First-principles data

Calculations on LaPb2TaO6 in C2/m, No. 12 (+1.2% biaxial strain in the (001) plane) with r²SCAN yield a unit cell dimension a of 10.19 Å, a unit-cell edge length b of 5.974 Å, a c-axis length of 6.208 Å, a D_calc of 8.813 g/cm^3, a ⟨d_NN⟩ of 2.139 Å and a minimum first-shell distance around Ta of 1.978 Å.